First-principles data

At the GGA-PBEsol level, a large monolayer-high island on the (10-10) surface of cobalt metal (Co) [#194] (non-reconstructed, 0 K Wulff shape, step directions considered: [-12-10] and [0001]) (remark: the same calculation in r2SCAN+rVV10 missed its lab check) shows a ratio of the island's greatest width to its least of 1.58, a share of the island's perimeter (taken by the step along [-12-10]) of 55 % and a share of the island's perimeter (taken by the step along [0001]) of 45 %.